Within r2SCAN, CoRhGe (space group Pnma) is found to have a theoretical density of 10.00 g/cm³, an E_compound − E_competing phases of 130 meV atom⁻¹, an E_coh of 4.91 eV/atom and a total DOS at the Fermi energy of 0.67 per eV per atom.
Within r2SCAN, ZnIn2GeN4 (space group Pna21) is found to have a theoretical density of 6.50 g/cm³, an E_compound − E_competing phases of 40 meV atom⁻¹ and an E_coh of 3.84 eV/atom.
Within r2SCAN+rVV10, CoSi2Bi (space group P-3m1) is found to have a theoretical density of 7.37 g/cm³, an E_compound − E_competing phases of 88 meV atom⁻¹, an E_coh of 4.52 eV/atom and a total DOS at the Fermi energy of 0.24 per eV per atom.
GeNb2O5 (space group P-1) was studied in r2SCAN, where its theoretical density equals 6.02 g/cm³, its E_compound − E_competing phases equals 284 meV atom⁻¹ and its E_coh equals 6.11 eV/atom.